r2SCAN run on OsInBa2O6 (Fm-3m) finished: total magnetic moment per atom = 0.00 μB per atom
r2SCAN run on Nb10Ge7 (P-3m1) finished: minimum Nb–Ge interatomic distance = 2.52 Å, dNN(Nb–Nb) = 2.69 Å